| crystal | space group | system | theory | remark | result |
|---|---|---|---|---|---|
| a free-standing (010) film of 7 cation layers cut from polar orthorhombic (Pca21) HfO2 | - | polar axis c, bare | HSE06 on r2SCAN+rVV10 geometries | not checked against measurements; the k-mesh can miss a band edge | E_vac − E_CBM(bulk) at the surface with the higher vacuum level 2.38 eV; bulk-based EA of the surface with the lower E_vac 2.15 eV |
| vapor-phase conversion of IrH(CO)3 into IrH2(NH2)(CO)3 via NH3 oxidative addition | - | - | ωB97X-D3(BJ) | - | Hirshfeld partial charge on the Ir atom of the first reactant -0.10 e; length of the reacting N–H bond in the second reactant 1.01 Å; Mayer bond order of the second reactant's reacting nitrogen–hydrogen bond 1.00; Hirshfeld atomic charge q(N) in the second reactant -0.33 e |
| SiO2-capped Si0.75Ge0.25(001) pseudomorphically strained to silicon | - | O atom (bonded to 2 Si at 1.62 Å with an angle of 148°; 2.4 Å from the defect's centre; 5.5 Å into the amorphous SiO2 from the interface) at an O vacancy (charge 0; 4.5 Å into the amorphous SiO2 from the interface) in a stack | PBEsol ΔSCF on HSE06 geometries | atoms' shifts narrowly missed their lab check; one small model of the interface; the alloy is an ordered stand-in | O 1s binding energy shift with respect to the same atom without the defect -0.11 eV; initial-state part of the defect-induced O 1s BE shift (same atom, with vs. without the defect) 0.13 eV; final-state (screening) contribution to the O 1s binding energy shift relative to the same atom in the defect-free structure -0.24 eV |
| amorphous InGaZnO4 with 6.9 OH per nm² | - | N atom (in H8NSi3; bonded to 3 Si) of reacted trisilylamine (split into H8NSi3 (on O) and H (on Ga)), coverage 0.86 per nm² | r2SCAN ΔSCF on r2SCAN+rVV10 geometries | its lab check passed, but had no case like this; one small patch, and a learned potential made the glass; the surface is metastable, as it has a lower form; other products may be lower | BE(N 1s) relative to E_vac of the surface prior to adsorption (single-line experimental calibration) 402.65 eV |
| LuPdAl | P-62m | - | DFT-PBEsol | not checked against measurements; the lattice has imaginary phonons at 295 K in one or more functionals | AFS (sum of spin-up and spin-down) 24.0 Å⁻²; ⟨vF⟩ 5.20 ×10⁵ m/s; Fermi-level DOS per atom 0.594 states/(eV atom) |
| clean (001) face of TiSi2 in the C54 structure | - | C atom (bonded to 3 H and Al, and to Ti of the surface) of intact adsorbed AlMe2Cl, 0.64 nm⁻² coverage | PBEsol ΔSCF on r2SCAN+rVV10 geometries | not checked against measurements; the thin slab distorts; the surface is metastable, as it has a lower form; at best metastable, as a reacted form is lower | C 1s XPS chemical shift vs. gas-phase Al(CH3)2Cl (its C bonded to 3 H and Al), corrected by adding the work function of the surface without the adsorbate -1.97 eV |
| Al_5 adsorbed on pristine β-Si3N4(0001) | - | lowest-energy structure found, unreacted with the surface | DFT-PBEsol | the same calculation in r2SCAN+rVV10 missed its lab check; the surface is metastable, as it has a lower form | cluster binding energy per atom vs. separated adatoms on the surface (positive = bound) -0.38 eV; energy per metal atom referenced to the bulk phase of the metal -0.69 eV; Eb/n relative to isolated gas-phase atoms (positive = bound) 4.50 eV; splitting energy into 3-atom + 2-atom adsorbed clusters -0.31 eV |
| the gas-phase insertion MoO2Cl2 + SiF2 → MoO2(SiClF2)Cl | - | - | ωB97M-V//ωB97X-D3(BJ) | this method missed its lab check on transition metals' reaction enthalpies; a species has a lower, rearranged form | heat of reaction ΔH at 298 K -100.0 kJ mol⁻¹; ΔrG(100 °C, 1 bar) -42.1 kJ mol⁻¹; ΔrG(200 °C, 1 bar) -25.6 kJ mol⁻¹; ΔrG(300 °C, 1 bar) -9.1 kJ mol⁻¹; ΔrG(400 °C, 1 bar) 7.3 kJ mol⁻¹ |
| bare W(110) | - | reaction Hf(NMe2)4 → C8H23HfN4* + H* (by C-H scission; Hf(NMe2)4 = tetrakis(dimethylamido)hafnium) at a full inhibitor layer of 3-hexyne (bound by hexyne → C6H9* + ½ H2; 3.4 per nm²), 1.48 nm² cell | r2SCAN+rVV10 | an unconfirmed saddle | qB(reacting W, TS) from Bader charge analysis 0.12 e; qB(reacting C, TS) from Bader charge analysis 0.58 e; qB(reacting H, TS) from Bader charge analysis -0.31 e |
| reaction Ta(N(CH3)2)3* → Ta(N(CH3)2)2* + N(CH3)2* on N-terminated ε-TaN(10-11) | - | - | r2SCAN+rVV10//rev-vdW-DF2 | this method puts whole depositions too far uphill | ΔrE for separately adsorbed species -0.54 eV |
| InAs (F-43m) with Ge replacing 1.56% of the As atoms (2.8×10²⁰ cm⁻³) | - | regular array of uncharged dopant atoms, r2SCAN+rVV10-optimized cell of the undoped host, spin-orbit effects omitted | TASK on r2SCAN geometries | not checked against measurements | depth of the Fermi level below the VBM 0.112 eV; conduction band minimum relative to the Fermi level 0.744 eV |
| the gas-phase ion-pair formation e⁻ + SiH(OEt)2 → Si(OEt)2⁺ + H⁻ + e⁻ | - | - | PBE0-D3(BJ)//ωB97X-D3(BJ) | not checked against measurements | thermochemical threshold at 0 K 9.35 eV |
| gaseous TiBr | - | name: titanium monobromide | ωB97X-D3(BJ) | - | E_ZPE 0.019 eV; harmonic vibrational wavenumber 312 cm⁻¹ |
| reaction Ru(cyclo[CCHCHCHCH])(Cp)* → Ru(Cp)* + cyclo[CCHCHCHCH]* on Ru(0001) | - | - | optB88-vdW//rev-vdW-DF2 | the same calculation in rev-vdW-DF2 missed its lab check | activation energy from the adsorbed reactant 0.77 eV |
| aqueous-phase reaction of CH3COOH with SiF2(OSiH3)2 to form SiF2(OSiH3)(OC(O)(CH3)) and SiH3(OH) | - | solutes in molecular (undissociated) form, 1 M in pure water, implicit solvation only | DLPNO-CCSD(T)/CBS//B3LYP-D4 plus ωB97M-V/SMD solvation | checked against only a few measurements | ΔG at 25 °C 40.7 kJ mol⁻¹ |
| the reaction cyclo[CH(O)CHCH2CHCHCH]* + O* → cyclo[CCH(O)CHCHCHCH2]* + OH* on Rh(211) | - | - | r2SCAN+rVV10//rev-vdW-DF2 | not checked against measurements; the slab's lower magnetic state isn't used | ΔrE for separately adsorbed species -0.68 eV |
| ZrO2:Sc (Pca2₁, 6.25% cation-site substitution, 1.56% of O sites vacant for charge balance) | - | single-domain (001) epitaxial film at -1% in-plane biaxial strain, single Zr30Sc2O63 SQS, 1 ∥ long axis, 3 ∥ polarization defined relative to the fluorite phase | DFT (LDA) | not checked against measurements | piezoelectric modulus e33 -1.28 C/m2; piezoelectric modulus e31 -0.49 C/m2; piezoelectric modulus e32 -1.63 C/m2; piezoelectric modulus e15 -0.03 C/m2; piezoelectric modulus e24 0.86 C/m2 |
| monoclinic (P21/c) Hf0.5Zr0.5O2 with Gd on 6.25% of the cation sites and F on 3.12% of the anion sites | - | stress-free, one quasi-random Hf15Zr15Gd2O62F2 cell | DFT (LDA) | - | mean strain-clamped static permittivity, electronic plus ionic 18.1; smallest principal value of εr^S (static) 15.1; middle eigenvalue of the static dielectric tensor at fixed strain 18.8; maximum principal value of the clamped static dielectric tensor (constant strain) 20.5 |
| Si(CH3)3(N(C(CH3)(NCH3))(CH3))(ads) on iridium (111) | - | - | optB88-vdW//rev-vdW-DF2 | the same calculation in rev-vdW-DF2 missed its lab check | binding energy to the surface (negative if bound) -1.95 eV; energy of formation from CH4(g), NH3(g), SiH4(g) and H2(g) 2.87 eV |
| F on O's site in amorphous In-Ga-Zn oxide (In:Ga:Zn = 5:1:6) | - | at an O site originally bonded to In at 1.99 Å, In at 2.19 Å, In at 2.20 Å, In at 2.24 Å | DFT-HSE06 | a learned potential made the glass; not checked against measurements; one site in one model | energy change on filling the oxygen vacancy from ½F2 (charge 0 before and +1 after, Fermi level at the conduction band edge, negative if favourable) -3.30 eV; energy change on filling the oxygen vacancy from ½F2 (charge +2 before and +1 after, Fermi level at the conduction band edge, negative if favourable) -3.26 eV |
| product complex of the gas-phase ligand exchange Al(N(CH3)2)3 + BH3 → AlH(N(CH3)2)2 + BH2N(CH3)2 | - | S = 0 | ωB97M-V//ωB97X-D3(BJ) | not checked against measurements | H(298 K) − ΣH(free reactants, 298 K) -246.9 kJ mol⁻¹ |
| a Wulff-shaped particle of tetragonal (P42/nmc) ZrO2 | - | bare, from bulk and surface energies alone | r2SCAN+rVV10 | this method missed its lab check; rough under about 2 nm | equivalent sphere diameter below which it is more stable than the monoclinic (P21/c) phase (at that phase's density) 0.60 nm |
| H-covered Si(110) | - | reaction H* + H* → H2(g) (recombinative desorption) at two bonded surface atoms (Ge-H and Ge-H), 1.25 nm² cell | HSE06-D3(BJ)//r2SCAN+rVV10 with a CCSD(T) cluster correction | r2SCAN+rVV10 missed its lab check on barriers; a higher saddle may lie on the way; other bonds change too; the surface rearranged as it relaxed | Ea 2.70 eV; reverse barrier from the adsorbed products 1.18 eV |
| gas-phase dissociative electron attachment e⁻ + TaCl3(OtBu) → TaCl3⁻ + OtBu | - | - | B2GP-PLYP-D3(BJ)//ωB97X-D3(BJ) | not checked against measurements; a ground state's spin is unsure | thermochemical threshold at 0 K 3.65 eV |
| barium disilicide | P6/mmm | r2SCAN-relaxed structure | PBEsol + Boltzmann transport with a constant mean free path | not checked against measurements; the lattice has imaginary phonons at 295 K in one or more functionals | transverse orbital magnetoresistance Δρ/ρ at Bλ = 100 T nm (averaged over three axes) 1.4 %; transverse orbital magnetoresistance Δρ/ρ at Bλ = 1000 T nm (averaged over three axes) 51 %; longitudinal Lorentz-force magnetoresistance Δρ/ρ0 (three-axis mean, B × mean free path = 100 T nm) 0.95 %; longitudinal Lorentz-force magnetoresistance Δρ/ρ0 (three-axis mean, B × mean free path = 1000 T nm) 31 % |
| titanium nitride | Fm-3m | random substitution of titanium by silicon, Ti-site fraction 12%, overall site fraction 5.8/100, no phonons, direction-averaged | r2SCAN + Kubo-Greenwood on PBEsol geometries | not checked against measurements | residual electrical resistivity 55.8 μΩ cm; residual electrical resistivity normalized by defect concentration 9.7 μΩ cm per % of sites |
| gaseous ReMe | - | name: methylrhenium | ωB97M-V//ωB97X-D3(BJ) | - | vertical ionization energy 7.29 eV |
| SiO2/4H-SiC structure with polar interfaces | - | O atom (bonded to 1 Si at 1.53 Å; 0.0 Å from the defect's centre; 3.4 Å into the amorphous SiO2 from the interface at the Si face (0001) of 4H-SiC) at an O dangling bond (backed by one Si) (charge -1; 3.4 Å into the amorphous SiO2 from the interface at the Si face (0001) of 4H-SiC) in a stack | PBEsol ΔSCF on HSE06 geometries | atoms' shifts narrowly missed their lab check; one small model of the interface | oxygen 1s binding energy minus its average over the interior of the amorphous SiO2 lacking the defect -5.03 eV; initial-state term of the O 1s XPS chemical shift, measured from the mean peak position within the amorphous SiO2 layer of the model without the defect -4.37 eV; final-state term in ΔEB(O 1s), taking the interior mean of the defect-free amorphous SiO2 as zero -0.66 eV |
| aluminum nitride | - | B_Al-H_i, charge -1, Cs symmetry, local vibrational mode: the 2nd highest of 5, a bend or wag of H across its bond to B | DFT-r2SCAN | - | harmonic frequency shift on replacing the defect's hydrogen with deuterium -468.1 cm⁻¹; ν(H)/ν(D) (harmonic, H → D at the defect) 1.387 |
| unpassivated Si(100) p(2×2) surface with buckled dimers | - | reaction HfCp(NMe2)3 → Hf(C5H5)(NMe2)2* + NMe2* (dissociative adsorption), slab model with a 1.18 nm² lateral cell | r2SCAN+rVV10 | - | change in the product's energy relative to the separated reactants on including ZPE 0.06 eV |
| polar orthorhombic (space group No. 29) Hf0.5Zr0.5O2 co-substituted with Y (6.25% of cation sites) and Gd (6.25% of cation sites) plus compensating O-site vacancies (3.12% of O sites) | - | σ = 0, single SQS configuration, Hf14Zr14Y2Gd2O62 | DFT-PBEsol | not checked against measurements | arithmetic mean of the Voigt and Reuss bulk moduli 200 GPa; G_VRH 85 GPa |
| CH2CHCH2(ads) → CH2CHCH(ads) + H(ads) on the Mo(110) surface | - | - | optB88-vdW//rev-vdW-DF2 | the same calculation in rev-vdW-DF2 missed its lab check | activation energy from the adsorbed reactant 0.54 eV |